At the vdW-DF3-opt1 level, Cs2KInCl6 (R-3) (remark: doubtful: the cell and its end members may not have kept one structure) shows an energy of mixing from K3InCl6 and Cs3InCl6 in the R-3 structure of -35.52 meV/atom.